[r2SCAN meta-GGA] FeNi4 [I4/m], (001) surface: surface energy γ = 2.51 J/m²
[r2SCAN meta-GGA] zinc-blende ZnO: lattice thermal conductivity along the a axis at room temperature from the Boltzmann transport equation with r2SCAN = 52.96 W m-1 K-1, b-axis κl at room temperature obtained by solving the BTE with the r²SCAN functional = 52.96 W m-1 K-1, lattice thermal conductivity along [001] at room temperature obtained by solving the BTE with r2SCAN force constants = 52.96 W m-1 K-1, phonon mean free path at 50% cumulative lattice thermal conductivity at room temperature (BTE, r2SCAN) = 122.7 nm, Tr(κL)/3 of the isotopically pure material at room temperature (BTE, r2SCAN functional) = 59.49 W m-1 K-1, fractional four-phonon contribution to the inverse lifetime of heat-carrying phonons at room temperature from Boltzmann transport theory at the r2SCAN level = 13.8 % [expt.: ZnO (P63mc): thermal conductivity = 54 W/(m K) (single crystal, along c, 300 K); ZnO (wurtzite, P63mc): thermal conductivity = 60 W/(m K) (in the basal plane)]
[r²SCANh] magnesium mercury zinc selenide (Mg2HgZn2Se5) [I-4m2]: volume per atom = 25.3 Å^3/atom
[r²SCAN+U] Co(IO3)2 [P2_1]: volume per atom = 14.8 Å^3/atom